1. InGaZnO4 in the amorphous phase, Zn atom (neighbours O at 1.90, 1.96 and 1.98 Å; nearest metal Zn at 3.14 Å; 2.8 Å from the defect) at interstitial H (charge +1; as a hydroxyl; nearest metals Zn at 2.3 Å, Ga at 2.4 Å, Zn at 2.8 Å, In at 3.0 Å and Ga at 3.1 Å): r²SCAN (remark: not checked against measurements; a learned potential made the glass; the structure isn't a minimum in HSE06; includes a lasting rearrangement of the glass; without the cell's charged background, about 0.2 eV higher per unit of positive charge; with the core hole its sign may differ) initial-state ΔBE(Zn 1s) vs. the Zn mean in the defect-free film 0.45 eV, defect-induced initial-state shift in the Zn 1s binding energy of the same atom 0.42 eV